{"formula": "wurtzite GaN", "case": "Be_Ga-V_Ga associate, charge -1, spin 3/2, about C1 symmetry, nucleus: Be with 4 N at 1.76 to 1.82 Å, part of the defect, 1.76 Å from the atom with the most spin", "xc": "HSE06", "smallest-magnitude principal ⁹Be hyperfine value [MHz]": 0.69, "middle in absolute value of the three ⁹Be principal hyperfine couplings [MHz]": 1.70, "principal hyperfine value of Be-9, largest in magnitude [MHz]": 2.02}
{"formula": "wurtzite AlN", "sg": "P63mc", "case": "Be_Al-Ti_Al associate, charge +1, spin 1/2, about Cs symmetry, nucleus: Be with 3 N at 1.70 to 1.78 Å, part of the defect, 2.56 Å from the atom with the most spin", "xc": "HSE06", "smallest-magnitude principal ⁹Be hyperfine value [MHz]": 0.51, "middle in absolute value of the three ⁹Be principal hyperfine couplings [MHz]": 2.41, "principal hyperfine value of Be-9, largest in magnitude [MHz]": 2.50}